Simulation summary

When the reaction 3/2 ZrSi2(s) + Si2Cl6(g) → 5 Si(s) + 3/2 ZrCl4(g) is calculated with rev-vdW-DF2 (remark: this method missed its lab check, putting depositions too far uphill), the electronic energy change of the reaction, ΔE is -1.03 eV, the Gibbs reaction energy at 200 °C, all gases at 1 bar each is -1.48 eV, the Gibbs reaction energy at 300 °C, all gases at 1 bar each is -1.57 eV and the Gibbs reaction energy at 400 °C, all gases at 1 bar each is -1.66 eV.
When the reaction TiCpCl3(g) + 7/2 SiHCl3(g) + 6 H2(g) → TiSi2(s) + 3/2 SiCl2(g) + 5/2 C2H4(g) + 21/2 HCl(g) is calculated with RPBE//rev-vdW-DF2 (remark: this method missed its lab check, putting depositions too far uphill), the electronic energy change of the reaction, ΔE is 9.77 eV, the Gibbs reaction energy at 200 °C, all gases at 1 bar each is 6.76 eV, the Gibbs reaction energy at 300 °C, all gases at 1 bar each is 6.09 eV and the Gibbs reaction energy at 400 °C, all gases at 1 bar each is 5.44 eV.
When the reaction Ni(EtCp)2(g) + 4 AlH3(N(CH3)3)(g) → NiAl3(s) + Al(EtCp)(g) + EtCpH(g) + 4 N(CH3)3(g) + 11/2 H2(g) (EtCpH: 1-ethylcyclopentadiene) is calculated with rev-vdW-DF2 (remark: this method missed its lab check, putting depositions too far uphill), the electronic energy change of the reaction, ΔE is -1.75 eV, the Gibbs reaction energy at 200 °C, all gases at 1 bar each is -5.75 eV, the Gibbs reaction energy at 300 °C, all gases at 1 bar each is -6.54 eV and the Gibbs reaction energy at 400 °C, all gases at 1 bar each is -7.33 eV.
We ran r2SCAN+rVV10//rev-vdW-DF2 on the reaction Al(CH3CH(CH2)CH3)3(g) + 1/3 [CuCl]3(g) → Cu(s) + Al(CH3CH(CH2)CH3)2Cl(g) + CH3C(CH2)CH3(g) + 1/2 H2(g) (remark: this method missed its lab check, putting depositions too far uphill) and found that its electronic energy change of the reaction, ΔE is -0.79 eV, its Gibbs reaction energy at 200 °C, all gases at 1 bar each is -1.76 eV, its Gibbs reaction energy at 300 °C, all gases at 1 bar each is -1.93 eV and its Gibbs reaction energy at 400 °C, all gases at 1 bar each is -2.11 eV.
When ZrSi$_2$(s) formation via ZrBr$_4$(g) + 4 SiH$_4$(g) → ZrSi$_2$(s) + 2 SiBr$_2$(g) + 8 H$_2$(g) is calculated with RPBE//rev-vdW-DF2 (remark: this method missed its lab check, putting depositions too far uphill), the electronic energy change of the reaction, ΔE is 3.37 eV, the Gibbs reaction energy at 200 °C, all gases at 1 bar each is 0.34 eV, the Gibbs reaction energy at 300 °C, all gases at 1 bar each is -0.23 eV and the Gibbs reaction energy at 400 °C, all gases at 1 bar each is -0.81 eV.
When the reaction Hf(CH3O)(MeCp)2(CH3)(g) + SiHCl3(g) → HfSi(s) + 2 cyclo[C(CH2)CHCHCHCH](g) + CO(g) + H2(g) + CH4(g) + 3 HCl(g) is calculated with optB88-vdW//rev-vdW-DF2 (remark: this method missed its lab check, putting depositions too far uphill), the electronic energy change of the reaction, ΔE is 8.00 eV, the Gibbs reaction energy at 200 °C, all gases at 1 bar each is 3.39 eV, the Gibbs reaction energy at 300 °C, all gases at 1 bar each is 2.56 eV and the Gibbs reaction energy at 400 °C, all gases at 1 bar each is 1.74 eV.
We ran rev-vdW-DF2 on the reaction Zr(CH3O)(MeCp)2(CH3)(g) + 5/2 [AlI3]2(g) + 9/2 H2(g) → ZrAl3(s) + Al(MeCp)(g) + Al(CH3)I2(g) + cyclo[C(CH2)CHCHCHCH](g) + CO(g) + 13 HI(g) (remark: this method missed its lab check, putting depositions too far uphill) and found that its electronic energy change of the reaction, ΔE is 19.46 eV, its Gibbs reaction energy at 200 °C, all gases at 1 bar each is 11.94 eV, its Gibbs reaction energy at 300 °C, all gases at 1 bar each is 10.60 eV and its Gibbs reaction energy at 400 °C, all gases at 1 bar each is 9.27 eV.
We ran RPBE//rev-vdW-DF2 on the net reaction WF$_6$(gas) + 3 CH$_3$CH$_2$OH(gas) → W(solid) + 3 CH$_3$CHO(gas) + 6 HF(gas) (remark: this method missed its lab check, putting depositions too far uphill) and found that its electronic energy change of the reaction, ΔE is 4.80 eV, its Gibbs reaction energy at 200 °C, all gases at 1 bar each is 0.87 eV, its Gibbs reaction energy at 300 °C, all gases at 1 bar each is 0.14 eV and its Gibbs reaction energy at 400 °C, all gases at 1 bar each is -0.59 eV.